Relaxed structures from a DFT study of interstitial H near the interface of amorphous Al2O3 on ZnO(11-20)

They can include metastable forms and reference structures, such as a clean host or a free molecule. Learned potentials proposed many of the starting structures, and made any amorphous part.

A periodic cell (Al50HO139Zn64, charge -1), relaxed in r2SCAN:
254
Lattice="11.2082 0 0 0 10.4233 0 0 0 24.4161" pbc="T T T"
Zn 7.508 2.699 0.259
O 3.939 7.16 0.514
O 9.671 1.72 0.616
Zn 3.828 5.159 0.617
O 7.552 10.049 0.579
Zn 9.547 10.19 0.591
O 7.531 4.606 0.721
O 3.774 2.079 0.843
Zn 1.854 2.615 0.798
O 1.867 4.623 0.768
Zn 1.991 7.922 0.77
Zn 7.635 7.928 0.803
O 1.985 9.82 0.816
Zn 3.735 0.07 0.912
Zn 9.292 5.237 0.934
O 9.468 7.273 0.85
O 6.716 2.096 2.188
Zn 4.82 7.825 2.247
Zn 6.724 0.141 2.284
Zn 10.34 2.536 2.265
O 4.718 4.663 2.295
Zn 6.625 5.226 2.264
O 6.675 7.223 2.347
O 4.868 9.815 2.329
O 10.376 9.779 2.349
O 1.034 1.983 2.408
Zn 4.873 2.696 2.39
O 10.401 4.534 2.378
O 1.125 7.194 2.434
Zn 10.48 7.825 2.432
Zn 1.022 10.418 2.359
Zn 1.028 5.242 2.476
Zn 3.9 0.012 3.95
O 3.903 1.996 3.948
O 9.466 1.99 3.938
Zn 7.606 2.65 3.851
O 7.576 4.622 3.921
O 3.907 7.235 3.898
O 7.604 9.823 3.888
Zn 9.472 0.013 3.961
Zn 2.025 2.601 3.992
O 2.017 4.58 4.015
Zn 9.449 5.196 3.998
Zn 3.864 5.259 3.962
O 9.483 7.177 4
Zn 7.621 7.839 3.951
Zn 2.044 7.865 4.026
O 2.025 9.835 3.984
Zn 6.704 0.02 5.534
O 6.708 2 5.506
Zn 4.835 7.834 5.544
Zn 1.08 0.01 5.598
O 1.088 1.987 5.607
Zn 4.841 2.627 5.567
Zn 10.424 2.603 5.551
O 4.809 4.606 5.561
O 10.424 4.581 5.588
Zn 1.078 5.215 5.634
Zn 6.681 5.231 5.551
O 1.098 7.194 5.617
O 6.697 7.208 5.566
Zn 10.435 7.818 5.601
O 4.838 9.81 5.552
O 10.423 9.798 5.57
Zn 7.651 2.598 7.138
O 7.633 4.575 7.139
O 7.642 9.797 7.136
Zn 3.904 0.003 7.173
O 3.913 1.983 7.173
O 9.518 1.963 7.181
Zn 2.043 2.606 7.221
O 2.029 4.582 7.229
Zn 3.892 5.218 7.203
Zn 9.501 5.197 7.227
O 3.907 7.195 7.157
O 9.51 7.177 7.21
Zn 2.04 7.816 7.24
Zn 7.646 7.822 7.179
O 2.037 9.794 7.189
Zn 9.509 10.408 7.22
O 6.745 1.958 8.766
Zn 4.883 2.603 8.781
Zn 10.463 2.564 8.802
O 10.45 4.54 8.817
O 4.826 4.581 8.811
Zn 6.697 5.203 8.759
O 1.121 7.156 8.849
O 6.717 7.179 8.786
Zn 4.849 7.811 8.787
Zn 10.467 7.791 8.823
O 4.855 9.788 8.763
O 10.456 9.77 8.824
Zn 1.106 10.421 8.814
Zn 6.727 10.401 8.787
O 1.138 1.977 8.852
Zn 1.107 5.174 8.877
O 7.646 4.535 10.311
O 7.709 9.74 10.335
O 9.574 1.887 10.43
O 3.983 1.977 10.393
Zn 7.7 2.562 10.381
O 9.57 7.105 10.416
O 3.913 7.155 10.376
Zn 7.708 7.766 10.394
O 2.041 9.751 10.377
Zn 3.897 10.414 10.378
Zn 2.118 2.591 10.468
O 2.028 4.578 10.496
Zn 9.517 5.119 10.469
Zn 3.91 5.177 10.467
Zn 2.047 7.782 10.467
Zn 9.572 10.315 10.522
O 4.924 9.761 11.915
O 6.775 1.819 12.013
Zn 10.639 2.437 11.982
Zn 6.799 5.186 12.026
O 6.744 7.186 12.012
Zn 4.873 7.756 12.009
O 1.301 1.819 12.102
Zn 4.892 2.553 12.075
O 10.502 4.412 12.053
O 4.906 4.564 12.094
Zn 6.825 10.199 12.061
Zn 1.173 10.269 12.113
Zn 1.151 5.152 12.246
O 1.164 7.222 12.219
Zn 10.356 7.624 12.159
O 10.487 9.631 12.16
O 7.989 4.093 13.053
O 2.643 9.461 13.167
O 9.072 6.541 13.252
O 3.724 6.815 13.315
O 8.013 9.28 13.296
O 9.302 1.523 13.413
O 3.738 1.623 13.35
Al 7.745 2.419 13.395
O 2.499 4.199 13.366
Al 2.292 7.802 13.536
Al 4.151 10.338 13.508
Al 9.585 4.871 13.596
Al 2.194 2.429 13.705
Al 4.035 5.081 13.656
Al 7.607 7.518 13.675
Al 9.634 9.957 13.846
H 6.278 6.458 14.236
O 0.585 2.94 14.288
O 0.236 5.594 14.286
O 5.507 9.953 14.485
O 11.139 0.34 14.561
O 10.151 8.417 14.72
O 6.875 1.912 14.833
Al 10.426 2.015 14.785
O 4.928 4.089 14.82
O 9.502 3.757 15.009
Al 0.022 7.093 15.14
O 1.472 8.125 15.102
Al 1.318 4.388 15.237
Al 6.851 0.148 15.368
O 7.727 7.667 15.518
O 2.844 5.547 15.594
Al 1.017 9.867 15.64
O 2.46 0.369 15.685
O 8.659 10.266 15.654
O 2.481 2.995 15.795
Al 6.186 3.187 15.913
Al 3.807 4.097 16.235
O 6.891 4.861 16.196
Al 6.476 6.606 16.178
Al 9.205 8.195 16.275
O 5.024 7.664 16.356
O 10.193 1.956 16.558
O 10.388 6.831 16.643
Al 9.94 3.706 16.707
O 0.328 4.472 16.768
Al 3.179 1.478 16.853
O 4.665 2.611 16.9
Al 3.507 6.702 16.971
O 6.378 0.011 17.062
Al 9.574 0.407 17.104
O 11.083 9.782 17.139
O 7.261 2.757 17.343
O 4.467 5.264 17.494
Al 5.039 9.069 17.618
O 1.775 6.723 17.688
O 3.947 0.025 17.842
Al 7.371 4.655 17.894
Al 0.194 5.912 17.949
O 7.155 6.553 17.971
O 8.957 8.746 17.955
O 9.161 4.448 18.131
Al 7.016 1.253 18.188
O 2.137 1.556 18.43
O 3.841 7.886 18.412
O 8.695 0.799 18.593
Al 10.88 8.972 18.784
Al 7.607 8.004 18.87
O 2.761 4.077 18.955
Al 2.781 0.051 19.142
Al 1.314 2.989 19.148
Al 4.479 4.446 19.056
Al 2.288 7.626 19.104
O 6.165 9.044 19.135
O 6.246 4.158 19.235
O 10.749 7.219 19.171
O 1.52 9.207 19.23
O 0.367 4.685 19.337
O 10.856 2.329 19.386
Al 9.956 3.915 19.707
O 6.284 1.441 19.892
Al 9.665 1.238 20.118
O 10.326 9.914 20.214
O 8.638 2.759 20.332
Al 5.712 10.213 20.404
Al 6.96 3.109 20.491
O 2.162 6.615 20.475
O 8.149 7.643 20.514
Al 9.815 6.899 20.647
O 3.895 10.251 20.624
Al 2.324 4.774 20.689
O 4.186 4.699 20.813
O 1.71 3.022 20.93
O 9.499 5.176 20.924
O 6.878 4.342 21.809
O 11.018 7.6 21.791
O 6.628 9.624 21.815
O 1.373 0.116 22.034
O 10.138 1.151 22.001
Al 10.862 9.892 21.954
Al 5.29 5.051 22.114
Al 1.602 7.079 22.127
Al 7.104 7.745 22.105
Al 1.627 1.919 22.231
O 5.458 6.809 22.152
Al 3.14 10.08 22.306
O 1.834 5.264 22.385
Al 8.64 4.902 22.5
O 2.935 8.244 22.529
O 3.298 1.544 22.713
O 8.464 6.742 22.813
O 8.782 3.279 23.151
Al 10.118 2.241 23.4
Al 4.578 7.901 23.397
O 10.146 9.197 23.447
O 0.677 2.702 23.543
O 4.628 4.151 23.518
O 6.115 1.555 23.626
O 10.311 5.299 23.617
Al 10.215 7.338 23.559
O 4.51 9.788 23.563
Al 6.356 10.144 23.582
Al 4.544 2.374 23.663
Al 0.853 5.108 23.797
O 6.391 8.234 23.796
O 0.876 6.99 23.926

A periodic cell (Al50HO139Zn64, charge -1), relaxed in r2SCAN:
254
Lattice="11.2082 0 0 0 10.4233 0 0 0 24.4161" pbc="T T T"
Zn 7.523 2.72 0.262
O 3.939 7.181 0.52
O 9.658 1.746 0.593
Zn 3.824 5.181 0.625
O 7.552 10.073 0.596
Zn 9.543 10.213 0.588
O 7.535 4.628 0.717
O 3.775 2.105 0.849
Zn 1.854 2.64 0.79
O 1.86 4.646 0.764
O 9.465 7.303 0.844
Zn 1.99 7.941 0.779
Zn 7.628 7.952 0.824
O 1.985 9.843 0.795
Zn 3.732 0.098 0.937
Zn 9.292 5.27 0.935
O 6.711 2.106 2.188
Zn 1.014 0.004 2.341
Zn 6.717 0.152 2.306
Zn 10.329 2.546 2.254
O 4.716 4.673 2.297
Zn 6.624 5.231 2.267
Zn 4.816 7.831 2.263
O 4.864 9.82 2.337
O 10.367 9.792 2.342
O 1.022 1.992 2.384
Zn 4.872 2.708 2.402
O 10.394 4.545 2.371
O 1.117 7.205 2.432
O 6.672 7.229 2.359
Zn 10.471 7.837 2.438
Zn 1.02 5.254 2.478
O 3.889 1.989 3.941
O 9.454 1.985 3.918
Zn 7.594 2.645 3.86
O 7.568 4.618 3.923
O 3.896 7.228 3.902
O 7.59 9.813 3.902
Zn 3.885 0.005 3.959
Zn 9.455 0.008 3.959
Zn 2.013 2.597 3.975
O 2.007 4.576 4.008
Zn 9.442 5.191 4.001
Zn 3.856 5.253 3.968
O 9.473 7.171 3.996
Zn 7.608 7.829 3.979
Zn 2.032 7.858 4.038
O 2.011 9.826 3.958
O 6.69 1.973 5.5
Zn 10.404 2.585 5.541
O 1.065 1.966 5.572
Zn 4.825 2.602 5.57
O 4.801 4.582 5.556
O 10.412 4.562 5.587
Zn 1.067 5.198 5.634
Zn 6.671 5.21 5.56
O 1.083 7.174 5.619
O 6.686 7.187 5.594
Zn 4.821 7.813 5.558
Zn 10.418 7.797 5.61
O 4.819 9.786 5.551
O 10.395 9.777 5.565
Zn 1.051 10.413 5.567
Zn 6.685 10.415 5.556
Zn 7.624 2.56 7.139
O 7.625 4.539 7.139
O 2.005 9.751 7.139
O 3.886 1.944 7.16
O 9.491 1.93 7.156
Zn 2.021 2.576 7.185
O 2.017 4.551 7.222
Zn 3.883 5.177 7.207
Zn 9.493 5.159 7.237
O 9.491 7.138 7.21
O 3.891 7.152 7.158
Zn 7.626 7.779 7.229
O 7.607 9.753 7.159
Zn 3.868 10.386 7.176
Zn 9.469 10.375 7.217
Zn 2.021 7.777 7.261
O 4.819 9.732 8.748
Zn 1.038 10.37 8.745
O 1.099 1.928 8.792
O 6.714 1.892 8.751
Zn 4.854 2.528 8.783
Zn 10.429 2.523 8.784
O 4.834 4.508 8.792
O 10.44 4.499 8.827
Zn 6.696 5.15 8.765
Zn 10.448 7.746 8.826
Zn 4.839 7.765 8.786
O 10.387 9.723 8.825
Zn 6.688 10.331 8.827
Zn 1.097 5.137 8.879
O 1.104 7.112 8.87
O 6.714 7.125 8.856
O 2.007 9.667 10.247
O 7.671 4.461 10.298
O 9.518 1.808 10.377
O 3.954 1.885 10.387
Zn 7.659 2.479 10.363
Zn 2.105 2.555 10.373
Zn 3.92 5.092 10.449
O 3.935 7.061 10.36
O 9.536 7.065 10.419
O 7.586 9.677 10.418
Zn 3.851 10.312 10.391
O 2.038 4.529 10.482
Zn 9.537 5.074 10.506
Zn 2.07 7.714 10.512
Zn 7.668 7.719 10.491
Zn 9.456 10.235 10.53
Zn 10.549 2.371 11.929
O 4.824 9.598 11.912
Zn 1.077 10.237 11.925
O 1.217 1.802 11.975
O 6.787 1.81 12.04
Zn 6.802 5.021 11.986
Zn 4.874 7.643 12.013
Zn 4.865 2.367 12.104
O 10.567 4.332 12.055
O 4.925 4.401 12.057
Zn 10.514 7.596 12.066
O 10.463 9.596 12.126
O 6.741 6.999 12.234
Zn 6.69 10.169 12.247
Zn 1.205 5.147 12.268
O 1.243 7.167 12.274
O 2.421 9.538 13.017
O 8.058 4.11 13.093
O 8.127 9.185 13.147
O 9.268 6.47 13.173
O 3.709 6.633 13.225
O 3.669 1.49 13.368
O 9.331 1.519 13.391
Al 7.782 2.434 13.398
O 2.499 4.068 13.351
Al 2.114 2.316 13.484
Al 7.895 7.504 13.55
Al 9.711 4.8 13.624
Al 4.022 4.934 13.56
Al 4.053 10.13 13.59
Al 2.494 7.905 13.659
Al 9.631 9.907 13.853
O 5.738 10.179 14.198
O 0.261 5.48 14.342
O 0.671 2.784 14.393
H 3.871 8.653 14.484
O 11.114 0.244 14.595
Al 10.431 1.924 14.829
O 10.026 8.315 14.765
O 6.907 2.051 14.857
O 4.934 4.168 14.853
O 9.573 3.681 15.048
Al 0.026 7.043 15.103
O 1.421 8.122 15.122
Al 1.326 4.275 15.337
O 7.601 7.317 15.319
Al 6.861 0.309 15.352
O 8.599 10.331 15.501
O 2.796 5.559 15.659
Al 1.026 9.852 15.691
O 2.463 0.355 15.802
Al 6.189 3.231 15.956
O 2.482 3.052 16.067
Al 9.065 7.859 16.217
Al 3.817 4.16 16.286
O 6.88 4.871 16.265
Al 6.403 6.56 16.429
O 5.076 7.719 16.369
O 10.133 1.816 16.597
O 10.36 6.687 16.608
Al 9.958 3.573 16.772
Al 3.168 1.544 16.909
O 0.334 4.378 16.877
Al 3.469 6.755 16.946
O 6.354 0.083 17.02
O 4.719 2.682 16.951
Al 9.47 0.189 17.081
O 11.103 9.737 17.204
O 7.313 2.77 17.378
O 4.527 5.373 17.506
Al 5.052 9.143 17.62
O 1.757 6.782 17.729
O 8.729 8.783 17.666
O 4.003 0.108 17.914
Al 7.428 4.592 17.937
Al 0.191 5.907 17.96
O 7.224 6.564 18.042
Al 7.018 1.269 18.211
O 9.2 4.447 18.15
O 3.87 7.931 18.378
O 2.162 1.591 18.512
O 8.671 0.733 18.616
O 2.776 4.155 18.941
Al 7.617 8.087 18.866
Al 11.119 9.043 18.852
Al 1.327 3.053 19.128
Al 4.5 4.495 19.06
O 10.702 7.318 19.118
Al 2.367 7.644 19.133
O 6.173 9.113 19.134
Al 2.853 0.126 19.215
O 6.261 4.182 19.253
O 1.642 9.238 19.317
O 10.863 2.394 19.366
O 0.387 4.766 19.413
Al 9.974 3.962 19.739
O 6.293 1.48 19.916
Al 9.68 1.269 20.076
O 10.395 9.958 20.192
O 8.648 2.788 20.32
Al 5.735 10.26 20.435
Al 6.971 3.136 20.52
O 2.202 6.657 20.501
O 8.173 7.745 20.504
Al 9.818 6.965 20.627
Al 2.325 4.815 20.69
O 3.935 10.292 20.683
O 4.197 4.736 20.816
O 1.73 3.063 20.917
O 9.474 5.243 20.911
O 6.882 4.382 21.819
O 11.035 7.637 21.773
O 6.648 9.662 21.837
O 1.383 0.163 22.043
O 10.135 1.182 21.978
Al 10.876 9.938 21.955
Al 5.294 5.09 22.122
O 5.464 6.853 22.15
Al 1.61 7.114 22.145
Al 7.111 7.797 22.113
Al 1.64 1.968 22.225
Al 3.144 10.12 22.348
O 1.833 5.296 22.388
Al 8.644 4.951 22.501
O 2.938 8.283 22.551
O 3.301 1.586 22.73
O 8.467 6.793 22.801
O 8.789 3.318 23.129
Al 10.115 2.271 23.379
Al 4.583 7.933 23.413
O 10.152 9.231 23.437
O 0.671 2.747 23.527
O 4.633 4.186 23.523
O 6.124 1.588 23.63
O 10.303 5.339 23.606
Al 10.216 7.373 23.553
O 4.519 9.822 23.587
Al 6.36 10.176 23.605
Al 4.553 2.409 23.677
Al 0.844 5.129 23.793
O 6.393 8.262 23.809
O 0.871 7.019 23.925

A periodic cell (Al50HO139Zn64, charge +1), relaxed in r2SCAN:
254
Lattice="11.2082 0 0 0 10.4233 0 0 0 24.4161" pbc="T T T"
Zn 7.562 2.741 0.273
O 3.951 7.206 0.527
O 9.657 1.784 0.582
Zn 3.846 5.209 0.636
O 7.579 10.09 0.625
Zn 9.568 10.246 0.604
O 1.88 4.68 0.716
O 7.572 4.663 0.683
Zn 1.871 2.678 0.782
O 9.489 7.331 0.846
Zn 2.006 7.967 0.767
O 2.014 9.874 0.769
O 3.795 2.138 0.869
Zn 7.651 7.977 0.85
Zn 3.755 0.133 0.981
Zn 9.328 5.302 0.952
O 6.734 2.122 2.192
Zn 1.049 0.015 2.334
Zn 6.74 0.169 2.334
Zn 10.349 2.554 2.255
O 4.746 4.686 2.293
Zn 6.657 5.234 2.25
Zn 4.837 7.839 2.276
O 10.4 9.81 2.347
O 1.042 2.003 2.366
Zn 4.896 2.721 2.423
O 10.423 4.552 2.368
O 1.139 7.216 2.412
O 6.69 7.231 2.365
Zn 10.494 7.855 2.447
O 4.89 9.829 2.358
Zn 1.049 5.264 2.451
O 9.476 1.98 3.919
Zn 7.619 2.643 3.866
O 7.592 4.615 3.916
O 3.914 7.226 3.914
O 7.623 9.806 3.912
Zn 3.909 0 3.981
Zn 9.487 0.004 3.97
O 3.907 1.984 3.952
Zn 2.03 2.59 3.964
O 2.03 4.571 3.982
Zn 3.88 5.25 3.963
Zn 9.466 5.186 3.995
O 9.494 7.166 3.994
Zn 7.628 7.821 3.982
Zn 2.051 7.856 4.019
O 2.033 9.826 3.965
O 6.706 1.958 5.503
Zn 10.424 2.566 5.538
Zn 6.689 5.191 5.548
O 1.086 1.949 5.568
Zn 4.842 2.588 5.577
O 10.43 4.545 5.585
O 4.818 4.568 5.558
Zn 1.084 5.18 5.599
O 1.099 7.159 5.603
O 6.7 7.168 5.596
Zn 4.838 7.797 5.565
Zn 10.434 7.782 5.604
O 4.843 9.771 5.575
O 10.428 9.761 5.579
Zn 1.084 10.396 5.585
Zn 6.711 10.401 5.554
Zn 7.64 2.534 7.133
O 7.632 4.514 7.146
O 3.905 1.927 7.18
O 9.506 1.905 7.161
Zn 2.039 2.553 7.168
O 2.031 4.528 7.199
Zn 9.498 5.135 7.215
Zn 3.897 5.158 7.192
O 3.908 7.135 7.184
O 9.501 7.115 7.211
Zn 2.041 7.762 7.217
Zn 7.636 7.756 7.216
O 2.033 9.736 7.184
O 7.643 9.73 7.159
Zn 9.508 10.349 7.223
Zn 3.901 10.369 7.192
O 1.116 1.896 8.792
O 6.721 1.868 8.761
Zn 4.863 2.509 8.792
Zn 10.448 2.493 8.77
O 4.83 4.49 8.803
O 10.442 4.47 8.824
Zn 1.093 5.117 8.818
Zn 6.694 5.12 8.752
O 1.112 7.097 8.844
Zn 4.841 7.749 8.805
Zn 10.453 7.725 8.806
O 4.832 9.719 8.792
O 10.458 9.699 8.84
Zn 1.112 10.339 8.807
Zn 6.709 10.306 8.794
O 6.707 7.096 8.85
Zn 2.105 2.533 10.341
Zn 7.673 2.477 10.342
O 7.654 4.453 10.325
O 7.705 9.624 10.347
O 9.527 1.788 10.386
O 3.955 1.897 10.43
O 2.02 4.513 10.445
Zn 3.916 5.076 10.432
O 9.542 7.032 10.416
O 3.939 7.053 10.427
Zn 2.094 7.712 10.409
O 2.037 9.673 10.403
Zn 9.524 5.042 10.468
Zn 7.667 7.663 10.454
Zn 9.559 10.218 10.52
Zn 3.918 10.315 10.463
Zn 10.527 2.346 11.935
O 4.958 9.668 11.939
O 1.206 1.768 11.979
O 6.785 1.796 12.033
Zn 6.8 5.027 12.005
Zn 4.878 7.769 12.018
Zn 6.776 10.177 12.009
Zn 4.862 2.355 12.118
O 10.502 4.313 12.078
O 4.91 4.438 12.077
Zn 1.117 5.098 12.148
Zn 10.439 7.589 12.057
Zn 1.164 10.191 12.097
O 1.198 7.136 12.211
O 10.478 9.57 12.219
O 6.725 7.011 12.25
O 8.005 4.085 13.167
O 9.228 6.488 13.226
O 2.466 4.168 13.257
O 7.991 9.275 13.258
O 2.591 9.422 13.277
O 9.317 1.497 13.434
Al 7.751 2.391 13.416
Al 2.058 2.456 13.407
O 3.757 6.769 13.41
O 3.601 1.62 13.471
Al 2.258 7.734 13.535
Al 4.006 4.969 13.551
Al 7.846 7.538 13.567
Al 9.659 4.788 13.66
Al 9.575 9.934 13.912
Al 3.729 0.014 14.203
O 0.637 2.816 14.368
O 0.192 5.477 14.369
O 11.131 0.238 14.629
O 6.763 1.922 14.8
O 4.891 4.17 14.85
H 4.671 7.328 14.822
O 9.939 8.333 14.834
O 5.276 9.945 14.81
Al 10.418 1.93 14.859
O 9.557 3.658 15.1
Al 11.116 7.022 15.131
O 1.373 8.047 15.104
O 7.497 7.32 15.329
Al 6.756 0.211 15.409
Al 1.237 4.262 15.386
O 2.675 5.442 15.642
O 8.536 10.362 15.553
O 2.593 0.227 15.73
Al 1.008 9.794 15.709
O 4.811 7.22 15.783
Al 6.158 3.164 15.928
O 2.422 2.979 16.056
O 6.902 4.787 16.239
Al 3.768 4.094 16.268
Al 8.962 7.816 16.272
Al 6.314 6.415 16.358
O 10.156 1.788 16.628
O 10.29 6.666 16.648
Al 9.942 3.542 16.833
Al 3.349 6.642 16.815
O 4.689 2.649 16.916
O 0.31 4.37 16.941
Al 3.126 1.56 16.958
O 6.374 0.095 17.149
Al 9.462 0.16 17.119
O 11.135 9.713 17.215
O 7.315 2.722 17.342
O 4.511 5.363 17.46
O 1.768 6.806 17.722
O 8.677 8.8 17.683
Al 5.064 9.423 17.792
Al 7.416 4.51 17.918
O 3.953 0.27 18.041
Al 0.175 5.947 18.008
O 7.064 6.648 17.962
O 3.955 8.003 17.99
O 9.171 4.464 18.173
Al 7.079 1.3 18.305
O 2.04 1.609 18.476
O 8.707 0.735 18.662
O 2.782 4.165 18.883
Al 7.546 8.106 18.873
Al 11.196 9.045 18.887
Al 4.504 4.506 19.045
Al 2.536 7.706 19.037
Al 1.296 3.11 19.116
O 10.701 7.344 19.126
O 6.259 4.166 19.232
O 6.11 9.154 19.246
O 1.743 9.252 19.278
Al 2.793 0.265 19.351
O 10.844 2.462 19.37
O 0.407 4.818 19.451
Al 9.961 4.009 19.778
O 6.309 1.522 19.969
Al 9.712 1.302 20.111
O 10.477 10.003 20.178
O 8.64 2.817 20.314
O 2.337 6.741 20.429
O 8.144 7.764 20.482
Al 6.98 3.187 20.574
Al 2.331 4.865 20.644
Al 5.747 10.336 20.555
Al 9.802 7.022 20.656
O 3.942 10.365 20.738
O 4.207 4.771 20.785
O 1.781 3.079 20.881
O 9.479 5.292 20.922
O 11.073 7.728 21.735
O 6.886 4.458 21.82
O 6.698 9.707 21.89
O 1.414 0.213 22
O 10.145 1.197 21.97
Al 10.912 9.952 21.959
Al 5.286 5.14 22.117
O 5.466 6.903 22.143
Al 1.645 7.179 22.09
Al 7.119 7.835 22.138
Al 1.666 2.021 22.223
O 1.796 5.361 22.299
Al 3.153 10.167 22.419
Al 8.672 5.003 22.536
O 2.96 8.331 22.553
O 3.309 1.627 22.764
O 8.523 6.867 22.773
O 8.802 3.344 23.088
Al 10.124 2.301 23.368
Al 4.601 7.969 23.435
O 0.676 2.792 23.5
O 4.628 4.223 23.507
O 10.196 9.273 23.452
O 6.145 1.621 23.64
O 10.314 5.38 23.598
Al 10.249 7.423 23.568
O 4.546 9.855 23.616
Al 4.576 2.447 23.702
Al 6.386 10.206 23.654
Al 0.861 5.176 23.751
O 6.41 8.276 23.832
O 0.897 7.058 23.887
